| Formula | Space group | System | Method | Total magnetic moment change ΔM upon vacancy formation [μB] |
|---|---|---|---|---|
| triclinic CaCdMn11Al7Si11O44(AsO4) | P1 | neutral O vacancy | r2SCAN+U | 0.00 |
| Li2LaBiTe | R-3m | neutral Te vacancy | r2SCAN+D4 | 0.00 |
| cubic Mn2Sc3AlO8 | P4_332 | neutral O vacancy | r2SCANh | 0.00 |
| Li3Mn3O8 | R-3m | neutral O vacancy | r²SCAN | 2 |
| SrV4O9 | P4/n | neutral O vacancy | r2SCAN+U | 0.00 |
| monoclinic Al5O6(AsO4) | P2/m | neutral O vacancy | r²SCAN | 0.00 |
| orthorhombic CsInH4 | Pnma | neutral In vacancy | r²SCAN | 1 |
| A-site-ordered perovskite CaCu3Ti4O12 | - | neutral O vacancy | r²SCAN | 0.64 |